DFT results

We ran r²SCAN+rVV10 on a neutral Al atom on Si's site in hydrogen-terminated 4H-SiC(11-20) surface (in-plane supercell area 1.07 nm²) and found that its ⟨d(Al–host)⟩ for the bonds of Al in the top atomic layer is 2.01 Å, its ⟨d(Al–host)⟩ for Al in atomic layer 2 is 1.99 Å, its mean Al–host bond length d_avg at a site in the third atomic layer is 2.20 Å, its mean length of the Al atom's bonds to the host (in the fourth atomic layer) is 1.98 Å, its mean length of the Al atom's bonds to the host (in the fifth atomic layer) is 1.98 Å and its mean length of the Al atom's bonds to the host (in the top atomic layer, without that site's H) is 2.50 Å.
We ran r²SCAN+rVV10 on a 5-atom Ag cluster on Ru(0001) (lowest form found, unreacted with the surface) (remark: this method missed its lab check; the program warned about an electronic state) and found that its Eb = [n E_adatom/slab − E_cluster/slab − (n − 1) E_slab]/n is 0.17 eV, its detachment energy of one atom to an isolated adatom is 0.29 eV, its E/atom above the bulk metal is -0.01 eV, its Eb/n relative to isolated gas-phase atoms (positive = bound) is 3.18 eV and its energy required to break up into separate 3- and 2-atom clusters on the surface is 0.39 eV.
We ran rev-vdW-DF2//r²SCAN+rVV10 on the reaction N-H* + InMe3 → N-InMe2* + CH4 (first ligand exchange) on α-cristobalite SiO2(101) with NH2 at an areal density of 4.9 × 10¹⁴ cm⁻² (A_cell = 1.63 nm²) (remark: not checked against measurements; the surface is metastable, as it has a lower form) and found that its energy change on reactant adsorption (adsorbed minus separated) is -1.00 eV, its reaction energy with reactants and products at infinite separation is -1.09 eV, its reaction energy at the best site found, after byproduct desorption and relative to the separated reactants is -1.26 eV, its ΔE (separated reactants → adsorbed products, before desorption) is -1.29 eV and its E_des of the gas-phase product is 0.21 eV.
We ran r²SCAN+rVV10 on one rhenium atom on an unsupported 1T-phase PtSe2 monolayer with one selenium vacancy on the upper side (where the adatom comes to rest after approaching the upper face) (remark: this method missed its lab check) and found that its height relative to the layer mid-plane (negative below) is 1.24 Å.
When interstitial H in amorphous In-Ga-Zn oxide (In:Ga:Zn = 3:1:2) (168-atom sample no. 1, Fermi level at the conduction band minimum, against ½H2) is calculated with r²SCAN (remark: a learned potential made the glass; not checked against measurements), the minimum formation energy among the sites for charge +1 is -1.55 eV, the formation energy at the most stable site in charge state -1 (hydride only at charge -1) is 1.10 eV and the lowest formation energy over all sites for a hydroxyl next to two trapped electrons at charge -1 is 0.86 eV.
We ran scalar-relativistic r²SCAN on an isolated pair of neutral Ga and Kr atoms (lowest electronic state found, positive if the Kr end is positive) and found that its electric dipole moment at an internuclear distance of 3.25 Å is 0.67 D.
When the reaction Al(C2H5)2(acac)* → Al(C2H5)(acac)* + C2H5* on Al/Ni-terminated NiAl(110) (acac: acetylacetonate) is calculated with r²SCAN+rVV10//rev-vdW-DF2 (remark: this method puts whole depositions too far uphill), the ΔE of reaction with adsorbates at infinite separation is 0.07 eV.
When an added Cu atom in a-MgAl2O4 (charge state 0, averaged over the lowest-energy site in each cell) is calculated with r²SCAN (remark: this method missed its lab check; a learned potential made the glass), the separation of the copper atom from its closest neighbor is 2.02 Å.
When Al(CH3CH(CH2)CH3)I2 adsorbed on Al-terminated Al3Ti(110) is calculated with rev-vdW-DF2 (remark: an adsorbate has partly split; some starts fell apart, so it may be short-lived), the minimum bond length from adsorbed-species aluminum to surface titanium is 2.75 Å, the nearest-neighbour distance from adsorbate Al to surface Al is 2.98 Å, the minimum bond length from adsorbed-species iodine to surface aluminum is 2.71 Å, the Al–C bond length in the adsorbate is 2.00 Å, the r_max(C–C), adsorbate-internal bonds is 1.54 Å and the length of the longest Al-I bond within the adsorbed species is 3.05 Å.
We ran HSE06 on r²SCAN geometries on an O atom (bonded to 2 In and 1 Ga; 3.41 Å from the defect) at an O vacancy holding one H (charge -1; as H on metal; the missing O was bonded to 1 In, 1 Ga and 1 Zn; nearest metals Ga at 1.4 Å, In at 1.7 Å, Zn at 2.2 Å, Zn at 3.3 Å and In at 3.5 Å) in amorphous InGaZnO4 (remark: such values missed their lab check; a learned potential made the glass; metals trap two of the electrons, and in HSE06 such forms are almost never as stable as charge +1) and found that its ¹⁷O quadrupolar coupling constant C_Q is 4.06 MHz.
We ran r²SCAN+rVV10//rev-vdW-DF2 on the reaction CH3OH* + Cl* → CH3O* + HCl* on Co(0001) (remark: the same calculation in rev-vdW-DF2 missed its lab check) and found that its energy barrier measured from the isolated adsorbed reactants is 1.34 eV.
When an unsupported (011) nanosheet comprising 4 cationic layers of orthorhombic Pca21-ZrO2 (polar axis along c, 3 H2O adsorbed on each surface and 1 H⁺ transferred from the positive to the negative surface per 38 Å² cell) is calculated with r²SCAN+rVV10 (remark: not checked against measurements), the interlayer spacing between cation layers 1 and 2 (numbered from the positively polarized surface) is 1.604 Å, the interlayer spacing between cation layers 2 and 3 (numbered from the positively polarized surface) is 1.890 Å and the interlayer spacing between cation layers 3 and 4 (numbered from the positively polarized surface) is 1.695 Å.